Calculated properties

r2SCAN+DMFT at 600 K with a fixed double counting, paramagnetic, with an assumed rate for phonons predicts that CoPd₂ in Immm, orthorhombic has a dc resistivity ρ at T = 600 K (DMFT) of 65 μΩ-cm and a thermoelectric power calculated within DMFT at 600 K of -13 uV/K. r2SCAN+D4 gives La₂GeI₂ in R3̄m, rhombohedral (temperature: 300) a maximum directional lattice thermal conductivity at room temperature from the Boltzmann transport equation with r2SCAN of 4.66 W/(m·K), an average lattice thermal conductivity κ_L at room temperature without isotope scattering (Boltzmann transport equation, r2SCAN) of 3.33 W/(m·K), a four-phonon scattering fraction for heat-carrying modes at room temperature from the Boltzmann transport equation with r2SCAN of 10.0 %, a phonon mean free path at 50% cumulative lattice thermal conductivity at room temperature (BTE, r2SCAN) of 39.3 nm, a BTE-calculated LTC along the a axis at room temperature using r2SCAN of 4.66 W/(m·K) and a κ_ph(300 K) parallel to b from the Peierls–Boltzmann equation at the r²SCAN level of 4.66 W/(m·K).